Computed values

We ran HISS + transition-state theory with a kT/h prefactor on a threefold-coordinated Si atom with one dangling bond and three N neighbours, near the interface between Si3N4 and the polar faces of GaN (1.0 Å into the amorphous Si3N4 from interface 2, the N face, (000-1), of GaN against Si3N4, total charge 0, reaction: Si• + H2O → Si-OH + H) (remark: one path at one site in one model; the released atom ends up bonded, not free; not checked against measurements) and found that its common logarithm of the forward rate coefficient in s⁻¹, with zero-point correction, at 125 °C is 6.1 and its common logarithm of the forward rate coefficient in s⁻¹, with zero-point correction, at 400 °C is 9.1.
We ran r2SCAN+rVV10 on a 6-atom tantalum cluster supported on monolayer HfS2 in the 1T phase (most stable configuration found, no reaction with the surface) (remark: this method missed its lab check; a much lower form may have been missed; rests on an intact structure that is metastable against reacting with the surface) and found that its dissociation energy into adsorbed 3-atom and 3-atom clusters is 4.33 eV.
When the gas-phase reaction Ti(OH)(OMe)3 → Ti(OH)(OMe)2 + OMe is calculated with a collision-limit estimate on r2SCAN-D4//PBE0-D3(BJ) (remark: not checked against measurements), the log10 of an upper bound on the high-pressure rate constant in s⁻¹ at 200 °C is -24.2, the log10 of an upper bound on the high-pressure rate constant in s⁻¹ at 300 °C is -16.6 and the log10 of an upper bound on the high-pressure rate constant in s⁻¹ at 400 °C is -11.2.
When the reaction AlH3Br* → AlH3* + Br* on Al-terminated Al3Ti(110) is calculated with harmonic transition-state theory on r2SCAN+rVV10//rev-vdW-DF2 (remark: the same calculation in rev-vdW-DF2 missed its lab check on barriers), the log10 of the rate constant of the forward reaction in s⁻¹ at 200 °C is 8.8, the log10 of the rate constant of the forward reaction in s⁻¹ at 300 °C is 9.6, the log10 of the rate constant of the forward reaction in s⁻¹ at 400 °C is 10.1 and the log10 of the reverse rate coefficient in s⁻¹ per surface site at 300 °C, for unit coverages of the reacting species is 10.5.
When gaseous SnMe3(CH2tBu) (name: trimethyl(neopentyl)tin) is calculated with binary-encounter-Bethe (BEB) theory on Hartree-Fock orbitals with an ωB97M-V threshold (remark: not checked against measurements), the maximum total electron-impact ionization cross section is 26.0 Å² and the electron energy at the peak of the ionisation cross section is 72 eV.
We ran HSE06 on substitutional molybdenum on the aluminum site in alpha-Al2O3 (ground-state configuration in each charge state) (remark: the supercell may bias an open shell's anisotropy; not checked against measurements) and found that its strain derivative of the defect formation energy, dE_f/dε, for biaxial tension in the (001) plane, q = -1, EF at the VBM is -403 meV/% and its formation energy strain slope, uniaxial tension ∥ [100], q = -1, EF − E_VBM = 0 is -141 meV/%.
We ran ωB97M-V//ωB97X-D3(BJ) on gaseous B(CH2Ph)Cl2 (name: (benzyl)dichloroborane) and found that its vertical ionization energy is 8.90 eV and its adiabatic IE is 8.62 eV.
When the gas-phase dissociative ionization e⁻ + Mo(O)H2 → MoH2 + O⁺ + 2 e⁻ is calculated with B2GP-PLYP-D3(BJ)//ωB97X-D3(BJ) (remark: not checked against measurements), the thermodynamic threshold energy at 0 K is 20.29 eV.
We ran HSE06 + one-dimensional multiphonon theory on substitutional ruthenium on the hafnium site in monoclinic HfO2 (space group P2_1/c) (total magnetization (μB): 2 for q = 0, 1 for q = -1) (remark: the host also self-traps holes; from an extrapolated curve; other routes probably dominate; such values missed their lab check badly, and real capture can be far faster) and found that its direct multiphonon hole capture cross-section at room temperature, charge state -1 is 1.7e-22 cm², its direct multiphonon hole capture cross-section at 150 K, charge state -1 is 5e-23 cm², its direct multiphonon hole capture cross-section at 450 K, charge state -1 is 1.5e-21 cm², its hole capture coefficient Cp at room temperature by direct multiphonon capture, initial charge state -1 is 1.2e-15 cm³/s and its thermal activation energy of σp near 300 K, hole capture by the defect in charge state -1 is 0.10 eV.
We ran LDA on r2SCAN+rVV10 geometries on an unsupported w-ZnO(11-20) film (P6_3mc, 10 cation layers) (surface loading of 4 H2O for every 29 Å² of each face) (remark: the same calculation in r2SCAN+rVV10 missed its lab check) and found that its specific surface energy (mean of both faces, relative to the crystal and free H2O at 0 K) is -1.6 J/m² and its mean H2O uptake energy per molecule, relative to the adsorbate-free film (negative if downhill) is -1.270 eV.
We ran r2SCAN+rVV10 on Pt(MeCp)Me3 adsorbed on Si0.5Ge0.5(100), with OH on each dimer's Si and H on its Ge, on alternate sides of the row (molecular adsorption, coverage 0.82 nm⁻²) (remark: one random arrangement of the alloy) and found that its net Bader charge of the adsorbate is 0.02 e and its adsorbate-induced shift of the vacuum level is -0.34 eV.
We ran r2SCAN-D4//ωB97X-D3(BJ) on the entrance-channel complex of the gas-phase Si(OCH3)4 + AlH3 → SiH(OCH3)3 + AlH2(CH3O) exchange reaction (S = 0) (remark: not checked against measurements) and found that its relative enthalpy at 298 K (vs. separated reactants) is -97.5 kJ/mol.
When tricarbonyl(cycloheptatriene)molybdenum adsorbed on a full inhibitor layer of bis(dimethylamino)dimethylsilane (bound by SiMe2(NMe2)2 → SiC6H17N2* + ½ H2; 2.0 per nm²) on bare molybdenum(110) (1.54 nm² periodic slab, gas held at 10 Pa) is calculated with transition-state theory on rev-vdW-DF2//r2SCAN+rVV10 (remark: not checked against measurements; it binds more strongly between the inhibitors; with estimated vibrations), the log10 of the equilibrium fractional coverage of the molecular (non-dissociated) precursor state at 250 °C, ignoring its reactions is -9.2.
We ran CCSD(T)//ωB97X-D3(BJ) on the reaction CI2(g) + e⁻ → CI⁺(g) + I⁻(g) + e⁻ (remark: not checked against measurements) and found that its thermodynamic threshold energy at 0 K is 7.48 eV.
We ran r2SCAN on HSE06 geometries on interstitial C in monoclinic ZrO2 (space group P21/c) (charge -1, spin 1/2, about C1 symmetry, nucleus: O with 4 Zr at 2.16 to 2.31 Å, 2.69 Å from the atom with the most spin) (remark: this charge is never the stable one) and found that its eQV_zz/h at the ¹⁷O nucleus is 0.87 MHz and its integrated spin magnetization in the atom's Voronoi volume is 0.042 electrons.
We ran r²SCAN on an interstitially incorporated O2 molecule in amorphous InGaZnO4 prepared by melt quenching at 3 K/ps (void-adjacent site, q = 0 geometry: triplet O2, d(O–Zn) = 2.43 Å, no metal bond on the second O) (remark: a learned potential made the glass; not checked against measurements, and a related check on crystals missed; one site in one model; includes a lasting rearrangement of the glass) and found that its effective two-electron correlation energy (U_eff) is 0.04 eV.